DFT results

h-BN-like layered hexagonal ZnS (layers held flat), under no external stress / HSE06 on r2SCAN+rVV10 geometries (remark: this method missed its lab check) / calculated energy gap: 2.54 eV
polar orthorhombic (Pca21) Hf₀.₅Zr₀.₅O₂ with Na on 6.25% of the cation sites and compensating vacancies on 4.69% of the O sites, fully relaxed, single Hf₁₅Zr₁₅Na₂O₆₁ SQS / HSE (remark: not checked against measurements) / calculated energy gap (counting any defect levels): 5.34 eV
perovskite cell of 8 KTaO₃ units with 4 of its potassium atoms replaced by sodium, one quasi-random cell, stress-free, space group Pmm2 / DD-PBE0 on r2SCAN+rVV10 geometries (remark: not checked against measurements; functionals give different space groups) / calculated energy gap: 3.92 eV
non-polar orthorhombic (Pbcn) Hf0.5Zr0.5O2 with Se on 6.25% of the anion sites, fully relaxed, single Hf₁₆Zr₁₆O₆₀Se₄ SQS / GGA-PBEsol (remark: not checked against measurements) / calculated energy gap (counting any defect levels): 2.40 eV
polar orthorhombic (Pca21) HfO₂ with Y on 12.5% of the cation sites and compensating vacancies on 3.12% of the O sites, film orientation (001), biaxial strain +2%, one Hf₂₈Y₄O₆₂ SQS, switching path: uniform, via Pbcm, oxygen through the cation planes / HSE06 on r2SCAN+rVV10 geometries / calculated energy gap (at the transition state): 4.82 eV
Hf₀.₅Zr₀.₅O₂ in the antipolar Pbca structure, dual-substituted on the cation sublattice with 6.25% Al and 3.12% W, fully relaxed, single Zr₁₅Hf₁₄Al₂WO₆₄ SQS / HSE06 on r2SCAN+rVV10 geometries (remark: not checked against measurements) / calculated energy gap (counting any defect levels): 4.08 eV
Mg-doped antipolar orthorhombic Pbca HfO₂ with 6.25% Mg on the cation sites and 3.12% charge-compensating O vacancies on the O sites, film constrained in plane to the (111) net of the polar phase, biaxially strained by -2%, own lowest-energy orientation, alloy modeled by one Hf₃₀Mg₂O₆₂ SQS / LDA (remark: not checked against measurements) / calculated energy gap (counting any defect levels): 3.94 eV
rutile TiO₂ with 1 Ti replaced by Be and 2 by Sb in a supercell of 16 formula units, lowest-energy configuration found, zero stress, space group P1 / HSE06 on r2SCAN+rVV10 geometries (remark: not checked against measurements; the rutile cell is partly reconstructed; the rutile cell can't hold a distortion that may lower it) / calculated energy gap: 3.57 eV
polar orthorhombic (Pca21) HfO₂ with Gd on 6.25% of the cation sites and compensating vacancies on 1.56% of the O sites, (111) epitaxial film, biaxial strain of 0%, alloy modelled by one Hf₃₀Gd₂O₆₃ SQS, spatially uniform switching via a tetragonal structure / HSE06 on r2SCAN+rVV10 geometries (remark: the tetragonal structure is distorted; 4f levels left out) / calculated energy gap (at the transition state): 5.84 eV
rock-salt Zn₀.₆₇Mg₀.₃₃O with 2.08% Ce substitution and 2.08% compensating cation vacancies (both per cation site), fully relaxed, single Zn₃₀Mg₁₆CeO₄₈ SQS / HSE06 on r2SCAN+rVV10 geometries (remark: this method missed its lab check) / calculated energy gap (counting any defect levels): 3.42 eV
cation–anion codoped Pca2₁ Hf₀.₅Zr₀.₅O₂ (Y on 3.12% of cation sites, F on 1.56% of anion sites), fully relaxed, single Zr₁₆Hf₁₅YO₆₃F SQS / HSE (remark: not checked against measurements) / calculated energy gap (counting any defect levels): 5.73 eV
polar orthorhombic (Pca21) Hf₀.₅Zr₀.₅O₂ with Mg on 6.25% of the cation sites and compensating vacancies on 3.12% of the O sites, film constrained in plane to the (001) net of the polar phase, biaxially strained by +2%, own lowest-energy orientation, alloy modeled by one Hf₁₅Zr₁₅Mg₂O₆₂ SQS / HSE06 on r2SCAN+rVV10 geometries (remark: not checked against measurements) / calculated energy gap (counting any defect levels): 5.34 eV
Hf₀.₅Zr₀.₅O₂ in the antipolar Pbca structure, dual-substituted on the cation sublattice with 3.12% Y and 3.12% P, fully relaxed, single Hf₁₅Zr₁₅YPO₆₄ SQS / HSE06 on r2SCAN+rVV10 geometries (remark: not checked against measurements) / calculated energy gap (counting any defect levels): 5.40 eV
Li and Ti co-doped wurtzite GaN (12.5% and 25% of cation sites, respectively), zero stress, one Ga₃₀Ti₁₂Li₆N₄₈ SQS supercell, coherent switching path through the planar layered-hexagonal structure / HSE06 on r2SCAN+rVV10 geometries / calculated energy gap (at the transition state): 2.29 eV
polar orthorhombic (Pca21) HfO2 with Si on 6.25% of the cation sites and Ce on 6.25% of the cation sites, stress-free, one quasi-random Hf28Si2Ce2O64 cell / HSE06 on r2SCAN+rVV10 geometries (remark: not checked against measurements) / calculated energy gap (counting any defect levels): 4.15 eV
GdScO₃ (perovskite), epitaxial (110) film, 0% in-plane biaxial strain, P1̄ symmetry / HSE06 on r2SCAN+rVV10 geometries (remark: not checked against measurements; 4f levels left out) / calculated energy gap: 6.25 eV
bilayer with PtSe₂ below and SnSSe above, AbC BaC stacking, SnSSe layered Se-Sn-S from the bottom, stacking listed bottom to top, anions in uppercase, layers strained to a common in-plane lattice constant / HSE06 on r2SCAN+rVV10 geometries (remark: not checked against measurements) / calculated energy gap: 1.26 eV
polar orthorhombic (Pca21) HfO₂ with Sc on 6.25% of the cation sites and compensating vacancies on 1.56% of the O sites, film constrained in plane to the (111) net of the polar phase, biaxially strained by -2%, own lowest-energy orientation, alloy modeled by one Hf₃₀Sc₂O₆₃ SQS / HSE06 on r2SCAN+rVV10 geometries (remark: not checked against measurements) / calculated energy gap (counting any defect levels): 5.02 eV
PtSSe (S-Pt-Se from the bottom) on SnS₂ bilayer in AbC BcA stacking, stacking listed bottom to top, anions in uppercase, layers strained to a common in-plane lattice constant / rev-vdW-DF2 with spin-orbit coupling (remark: not checked against measurements) / calculated energy gap: 0.73 eV
polar orthorhombic (Pca21) ZrO₂ with Ga on 6.25% of the cation sites and compensating vacancies on 1.56% of the O sites, (001) film, -3% biaxial strain, one Zr₃₀Ga₂O₆₃ SQS, lowest-barrier unconstrained switching path found, 32 f.u. / HSE06 on r2SCAN+rVV10 geometries / calculated energy gap (at the transition state): 5.12 eV
(La, V) co-doped monoclinic HfO₂ (P21/c) with 9.38% La and 9.38% V on the cation sites, fully relaxed, single Hf₂₆La₃V₃O₆₄ SQS / HSE (remark: not checked against measurements) / calculated energy gap (counting any defect levels): 3.69 eV
polar Pca2₁ phase of ZrO₂ with 3.12 cat.% La and 3.12 cat.% V, stress-free cell, one SQS of composition Zr₃₀LaVO₆₄, uniform +P to -P reversal, polar ↔ spacer layers / HSE06 on r2SCAN+rVV10 geometries / calculated energy gap (at the transition state): 3.61 eV
polar orthorhombic (Pca21) ZrO₂ with Tm on 6.25% of the cation sites and compensating vacancies on 1.56% of the O sites, stress-free cell, one SQS of composition Zr₃₀Tm₂O₆₃, uniform +P to -P reversal, polar ↔ spacer layers / HSE06 on r2SCAN+rVV10 geometries (remark: 4f levels left out) / calculated energy gap (at the transition state): 5.17 eV
polar orthorhombic (Pca21) Hf₀.₅Zr₀.₅O₂ with Sr on 3.12% of the cation sites and compensating vacancies on 1.56% of the O sites, film constrained in plane to the (111) net of the polar phase, biaxially strained by +1%, own lowest-energy orientation, alloy modeled by one Zr₁₆Hf₁₅SrO₆₃ SQS / r2SCAN+rVV10 (remark: not checked against measurements) / calculated energy gap (counting any defect levels): 4.04 eV